DFT results

* tetragonal InNaRb$_{2}$F$_{6}$ in I4/m, No. 87: revPBE0 (remark: doubtful) volume per atom 17.6 Å^3/atom